Computed values

chalcopyrite AlCuS₂ (space group #122); r2SCAN, averaged at 300 K; ⟨m_h*⟩: 1.60 m₀ [experiment: hole mass = 1.1 m_e (single crystal, heavy holes, topmost valence band V1, from exciton translation mass 1.0-1.3, exciton reflectivity analysis)]